First-principles data

| Crystal | Space group | System | Method | Result |
|---|---|---|---|---|
| ZnMgSrF$_{6}$ | P$\bar{3}$1c | electron transport | r2SCAN + SOC | Seebeck coefficient at 600 K and a carrier concentration of 1e+18 cm⁻³ -504 μV K⁻¹; Seebeck coefficient at 600 K and a carrier concentration of 1e+19 cm⁻³ -309 μV K⁻¹; Seebeck coefficient at 600 K and a carrier concentration of 1e+20 cm⁻³ -136 μV K⁻¹ |
| Mg$_{4}$SrBa$_{3}$F$_{16}$ | Cm | - | r2SCAN | peak center of the strongest Raman line 266 cm^-1; percentage share of the strongest Raman line in the spectrum's area 14; scattering efficiency per unit path length and solid angle of the strongest Raman peak 3.1 ×10⁻⁹ per cm per sr; differential Raman cross section per unit volume summed over all lines 21 ×10⁻⁹ per cm per sr; directionally averaged high-frequency permittivity 2.19 |